r2SCAN + spin-orbit coupling run on tetragonal NiMnCaP2 (No. 119) finished: orbital moments (spins along c, Mn) = 0.004 μB, orbital moments (spins along c, P) = -0.002 μB, orbital moments (spins along a, Mn) = 0.016 μB, orbital moments (spins along a, P) = -0.001 μB
r2SCAN + spin-orbit coupling run on SrZnMnSe3 (Cmcm) finished: orbital moments (spins along a, Mn) = 0.011 μB, orbital moments (spins along b, Mn) = 0.012 μB